First-principles data

r²SCAN run on ZnSb2O6 (P42/mnm) finished: max. principal κ_L (300 K, BTE, r2SCAN) = 20.03 W/m·K
r2SCAN+rVV10 run on HgCd2Se3 (Cc) finished: max. principal κ_L (300 K, BTE, r2SCAN) = 0.81 W/m·K
r²SCAN run on RbLiCdSe2 (I-4m2) finished: max. principal κ_L (300 K, BTE, r2SCAN) = 1.36 W/m·K
r2SCAN+rVV10 run on Ca3SnSe4 (P4/mmm) finished: max. principal κ_L (300 K, BTE, r2SCAN) = 5.28 W/m·K
r²SCAN run on BaTe3 (P-42_1m) finished: max. principal κ_L (300 K, BTE, r2SCAN) = 0.69 W/m·K, relative increase in r²SCAN κ_lat at T = 300 K on removing phonon-isotope scattering = 0.5 %
r2SCAN+rVV10 run on Ca2In2SeS4 (P-3m1) finished: max. principal κ_L (300 K, BTE, r2SCAN) = 9.85 W/m·K
r²SCAN run on Mg2GaAsN4 (Pmn2_1) finished: max. principal κ_L (300 K, BTE, r2SCAN) = 66.68 W/m·K
r2SCAN+rVV10 run on Zn5Se4S (Imm2) finished: max. principal κ_L (300 K, BTE, r2SCAN) = 15.95 W/m·K
r²SCAN run on zincblende GaN finished: max. principal κ_L (300 K, BTE, r2SCAN) = 224.07 W/m·K
r²SCAN run on AgZnGaSe3 (Cm) finished: max. principal κ_L (300 K, BTE, r2SCAN) = 2.68 W/m·K
r²SCAN run on MgZn4S5 (P3m1) finished: max. principal κ_L (300 K, BTE, r2SCAN) = 22.96 W/m·K
r²SCAN run on LaNb3O9 (P21/m) finished: max. principal κ_L (300 K, BTE, r2SCAN) = 2.06 W/m·K
r²SCAN run on Pr2Ti2O7 (P2_1) finished: max. principal κ_L (300 K, BTE, r2SCAN) = 3.23 W/m·K
r2SCAN+rVV10 run on Mg2HgS3 (Cmc21), temperature: 300 finished: max. principal κ_L (300 K, BTE, r2SCAN) = 2.91 W/m·K, directionally averaged lattice thermal conductivity κ_l at 300 K for a monoisotopic composition (Peierls–Boltzmann equation, r2SCAN) = 2.34 W/m·K, four-phonon contribution to the total scattering rate of heat-carrying phonons at 300 K (BTE, r2SCAN) = 27.4 %, thermal-conductivity-weighted median phonon mean free path at 300 K from r2SCAN BTE calculations = 12.1 nm, κ_L along a at 300 K (BTE, r2SCAN) = 1.91 W/m·K, phonon thermal conductivity along b at 300 K from r²SCAN Boltzmann transport calculations = 2.09 W/m·K
r2SCAN+rVV10 run on In4GeSb2Te (I-42m) finished: max. principal κ_L (300 K, BTE, r2SCAN) = 6.33 W/m·K
r²SCAN run on B (Pnnm) finished: max. principal κ_L (300 K, BTE, r2SCAN) = 61.87 W/m·K
r2SCAN+rVV10 run on Dy2ZrS5 (Pnma) finished: max. principal κ_L (300 K, BTE, r2SCAN) = 3.52 W/m·K
r²SCAN run on Zn2WO4(SeO3) (P2_1) finished: max. principal κ_L (300 K, BTE, r2SCAN) = 1.34 W/m·K
r²SCAN run on Ag2BeSnSe4 (I-42m) finished: max. principal κ_L (300 K, BTE, r2SCAN) = 1.18 W/m·K
r2SCAN+rVV10 run on sphalerite-type CdSe finished: max. principal κ_L (300 K, BTE, r2SCAN) = 7.09 W/m·K
r²SCAN run on Li7NbO6 (R3) finished: max. principal κ_L (300 K, BTE, r2SCAN) = 4.65 W/m·K
r²SCAN run on LuMoO4 (P2/c), temperature: 300 (remark: without scattering by spins) finished: max. principal κ_L (300 K, BTE, r2SCAN) = 7.07 W/m·K, directionally averaged lattice thermal conductivity κ_l at 300 K for a monoisotopic composition (Peierls–Boltzmann equation, r2SCAN) = 6.15 W/m·K, κ_L along a at 300 K (BTE, r2SCAN) = 6.52 W/m·K, phonon thermal conductivity along b at 300 K from r²SCAN Boltzmann transport calculations = 4.92 W/m·K, phonon thermal conductivity along the c axis at 300 K from r2SCAN Boltzmann transport calculations = 6.89 W/m·K
r²SCAN run on KNaTiO3 (C2/c) finished: max. principal κ_L (300 K, BTE, r2SCAN) = 6.10 W/m·K
r²SCAN run on chalcopyrite CuInSe2 (I-42d), temperature: 300 (remark: without scattering by electrons) finished: max. principal κ_L (300 K, BTE, r2SCAN) = 7.89 W/m·K, directionally averaged lattice thermal conductivity κ_l at 300 K for a monoisotopic composition (Peierls–Boltzmann equation, r2SCAN) = 7.69 W/m·K, κ_L along a at 300 K (BTE, r2SCAN) = 7.53 W/m·K, phonon thermal conductivity along b at 300 K from r²SCAN Boltzmann transport calculations = 7.53 W/m·K, phonon thermal conductivity along the c axis at 300 K from r2SCAN Boltzmann transport calculations = 7.89 W/m·K; vs measured: thermal conductivity 8.6 W/(m K) (273 K), thermal conductivity 0.086 W/(cm K) (chalcopyrite)
r²SCAN run on zircon-type LuVO4 (I41/amd) finished: max. principal κ_L (300 K, BTE, r2SCAN) = 7.70 W/m·K
r2SCAN+rVV10 run on ZnAlSbTe (Pmn2_1), temperature: 300 finished: max. principal κ_L (300 K, BTE, r2SCAN) = 15.61 W/m·K, directionally averaged lattice thermal conductivity κ_l at 300 K for a monoisotopic composition (Peierls–Boltzmann equation, r2SCAN) = 15.55 W/m·K, four-phonon contribution to the total scattering rate of heat-carrying phonons at 300 K (BTE, r2SCAN) = 14.4 %, thermal-conductivity-weighted median phonon mean free path at 300 K from r2SCAN BTE calculations = 227.9 nm, κ_L along a at 300 K (BTE, r2SCAN) = 15.61 W/m·K, phonon thermal conductivity along b at 300 K from r²SCAN Boltzmann transport calculations = 14.82 W/m·K
r2SCAN+rVV10 run on Al2BiSb (I-42d) finished: max. principal κ_L (300 K, BTE, r2SCAN) = 18.95 W/m·K
r²SCAN run on OsP4 (C2221) finished: max. principal κ_L (300 K, BTE, r2SCAN) = 30.49 W/m·K
r²SCAN run on Ba3In2O6 (I4/mmm) finished: max. principal κ_L (300 K, BTE, r2SCAN) = 2.61 W/m·K, relative increase in r²SCAN κ_lat at T = 300 K on removing phonon-isotope scattering = 0.08 %
r²SCAN run on CaGeO3 perovskite (Pnma) finished: max. principal κ_L (300 K, BTE, r2SCAN) = 9.27 W/m·K
r²SCAN run on scheelite-type ScVO4 (I41/a) finished: max. principal κ_L (300 K, BTE, r2SCAN) = 6.11 W/m·K
r²SCAN run on CuMg2GaSe4 (I-42m) finished: max. principal κ_L (300 K, BTE, r2SCAN) = 5.91 W/m·K